Simulation summary

Compound & Symmetry & System & Functional & Result \\
\hline
Sc2InSe & P63/mmc & - & GGA-PBEsol & density of states N(E) averaged over approximately E_F ± 0.2 eV 0.588 states/eV per atom; G_H 41.26 GPa; Hill-averaged Young's modulus 104.8 GPa; elastic stiffness constant C11 113.2 GPa; elastic stiffness constant C12 44.64 GPa; elastic stiffness constant C13 61.32 GPa \\
RhCo4 & I4/mmm & (001) surface, 8.7 Å film & GGA-PBEsol & density of states N(E) averaged over approximately E_F ± 0.2 eV 1.286 states/eV per atom; spin polarization near the Fermi level -42.44 %; largest atomic spin magnetic moment 1.899 Bohr magnetons \\